Computed values

- PdCaSb (Pnma), (100) surface plane: r²SCAN+rVV10 vacuum work function 2.45 eV
- ZrSe2Cl2 (C2/m): diffusion Monte Carlo on cohesion (with LDA's fixed nodes, against r²SCAN+rVV10) DMC correction to the cohesive energy -0.15 eV per atom
- HgCs2SiTe4 (I-42m): r²SCAN+rVV10 bulk modulus B 20 GPa
- calcite-type ScBO3 (R-3c): r²SCAN+rVV10 calculated VBM–CBM gap 4.84 eV
- AlGaAu2S4 (I-4): HSE06 calculated smallest valence-to-conduction band separation at the same k-point 1.47 eV, volumetric mass density 6.09 g/cm^3, energy above the convex hull of competing phases 115 meV atom⁻¹
- KZnAs (P63/mmc): evGW0 calculated VBM–CBM gap 1.47 eV
- CdAgNaSe2 (P2/m): r²SCAN shear elastic modulus 15.1 GPa, Young's modulus (Y) 39.7 GPa
- Fe3Zr2Si (P63/mmc), (11-22) surface plane: r²SCAN vacuum work function 3.81 eV
- Zn2Ti3N (P4132), element: N, hole: whole: r²SCAN, with a whole hole σ_abs at the first N K-edge XAS peak (FCH) 1.963 Mb
- VBaSi2O7 (Cmcm): r²SCAN+U magnetic moment 0.00 Bohr magnetons per atom
- AlTl3F6 (R-3): r²SCAN bulk modulus B 40 GPa
- Rb2NaAsF6 (Fm-3m): r²SCAN mean atomic volume 16.1 A^3/atom